Simulation summary

orthorhombic rhodium silicide [Pnma], isolated [010] nanowire with a diameter of 1.06 nm, made, Rh10Si10 per period, 20 atoms in total by PBEsol + non-self-consistent spin-orbit coupling on rescaled r2SCAN geometries (remark: partly reconstructed from the ideal cut) → Fermi-level DOS per atom 0.715 states/(eV atom)